Simulation summary

compound; symmetry; method; result
CdTl2I2Cl2; No. 139; r2SCAN+rVV10; "band centre from the valence band top (filled shells, I 5p) -0.77 eV; electrons per atom (filled shells, Cl 3p) 5.6; band centre from the valence band top (filled shells, Cl 3p) -2.43 eV"
pseudo-hollandite Cr5TlSe8; -; r2SCAN; band centre from the valence band top (filled shells, Se 4p) -3.05 eV
TlRbS5; No. 8; r2SCAN+rVV10; band centre from the valence band top (filled shells, S 3p) -3.38 eV
Hg3Tl2S4; No. 15; r2SCAN+rVV10; band centre from the valence band top (filled shells, S 3p) -2.13 eV
Al2AuCuTe4; No. 82; r2SCAN+rVV10; "band centre from the valence band top (filled shells, Te 5s) -11.85 eV; electrons per atom (filled shells, Te 5p) 4.5; band centre from the valence band top (filled shells, Te 5p) -3.34 eV"
CuHo2KSe4; No. 63; r2SCAN+rVV10; band centre from the valence band top (filled shells, Se 4p) -2.85 eV
PuCdKTe3; No. 63; r2SCAN+rVV10; "band centre from the valence band top (filled shells, Pu 5f) -0.88 eV; electrons per atom (filled shells, Te 5s) 1.7; band centre from the valence band top (filled shells, Te 5s) -10.82 eV; electrons per atom (filled shells, Te 5p) 4.7; band centre from the valence band top (filled shells, Te 5p) -2.20 eV"
GeSbP; No. 6; r2SCAN+rVV10; "band centre from the valence band top (filled shells, Sb 5p) -2.92 eV; electrons per atom (filled shells, P 3p) 3.5; band centre from the valence band top (filled shells, P 3p) -3.51 eV"
GaCa3Na3Sb4; No. 186; r2SCAN+rVV10; band centre from the valence band top (filled shells, Sb 5p) -1.91 eV
FeUCl6; C2/m; r2SCAN+U+rVV10; band centre from the valence band top (filled shells, Cl 3p) -3.16 eV
ZnLuKS3; No. 63; r2SCAN; "band centre from the valence band top (filled shells, Zn 3d) -6.23 eV; electrons per atom (filled shells, S 3p) 5.0; band centre from the valence band top (filled shells, S 3p) -1.88 eV"
Na3Ca2EuBiSb2; Amm2; r2SCAN+rVV10; "band centre from the valence band top (filled shells, Bi 6p) -2.04 eV; electrons per atom (filled shells, Sb 5s) 1.7; band centre from the valence band top (filled shells, Sb 5s) -9.06 eV; electrons per atom (filled shells, Sb 5p) 4.6; band centre from the valence band top (filled shells, Sb 5p) -2.16 eV"
TaAgBaSe4; No. 11; r2SCAN+rVV10; band centre from the valence band top (filled shells, Se 4p) -2.28 eV
CoGaSe3; Pnma; r2SCAN; band centre from the valence band top (filled shells, Se 4p) -2.87 eV
MnIn2Cl4; Pbam; r2SCAN+U+rVV10; band centre from the valence band top (filled shells, Cl 3p) -3.45 eV
InNiTlCl6; No. 149; r2SCAN+U+rVV10; "band centre from the valence band top (filled shells, In 5s) -6.70 eV; electrons per atom (filled shells, In 5p) 1.4; electrons per atom (filled shells, Cl 3p) 5.5; band centre from the valence band top (filled shells, Cl 3p) -2.11 eV"
SnZnSr2S5; No. 36; r2SCAN; band centre from the valence band top (filled shells, S 3p) -1.93 eV
SnCs2GeBr6; No. 225; r2SCAN+rVV10; "band centre from the valence band top (filled shells, Ge 4s) -7.85 eV; electrons per atom (filled shells, Ge 4p) 1.7; electrons per atom (filled shells, Br 4p) 5.5; band centre from the valence band top (filled shells, Br 4p) -3.79 eV"
PaLi2Te3; No. 12; r2SCAN+rVV10; band centre from the valence band top (filled shells, Te 5p) -2.48 eV
CdNa4Ge2Se6; No. 5; r2SCAN; band centre from the valence band top (filled shells, Se 4p) -1.60 eV
AuLa2S4; No. 14; r2SCAN; band centre from the valence band top (filled shells, S 3p) -2.46 eV
AgTl3I5; No. 190; r2SCAN+rVV10; band centre from the valence band top (filled shells, I 5p) -1.89 eV
TaAgK2S4; No. 70; r2SCAN+rVV10; band centre from the valence band top (filled shells, S 3p) -2.08 eV
RaCe2MnS5; I4/mcm; r2SCAN; band centre from the valence band top (filled shells, S 3p) -3.18 eV
In2Sr3As4; No. 58; r2SCAN+rVV10; band centre from the valence band top (filled shells, As 4p) -1.84 eV
Ba2AlCrTe5; Cmc21; r2SCAN+rVV10; "band centre from the valence band top (filled shells, Te 5s) -10.65 eV; electrons per atom (filled shells, Te 5p) 4.8; band centre from the valence band top (filled shells, Te 5p) -2.16 eV"
AuAg2PS4; No. 42; r2SCAN; band centre from the valence band top (filled shells, S 3p) -3.52 eV
CsSbTe2; P21/c; r2SCAN+rVV10; "band centre from the valence band top (filled shells, Te 5s) -10.35 eV; electrons per atom (filled shells, Te 5p) 4.6; band centre from the valence band top (filled shells, Te 5p) -1.70 eV"
Ga2InRbBr8; No. 147; r2SCAN+rVV10; "band centre from the valence band top (filled shells, Ga 4s) -7.86 eV; electrons per atom (filled shells, Ga 4p) 1.6; electrons per atom (filled shells, Br 4p) 5.3; band centre from the valence band top (filled shells, Br 4p) -2.22 eV"
CsSrPuBr6; P-31c; r2SCAN+U; band centre from the valence band top (filled shells, Br 4p) -1.91 eV
HfAgKCl6; No. 163; r2SCAN+rVV10; band centre from the valence band top (filled shells, Cl 3p) -2.58 eV
BiCsCl14; No. 1; r2SCAN+rVV10; band centre from the valence band top (filled shells, Cl 3p) -2.10 eV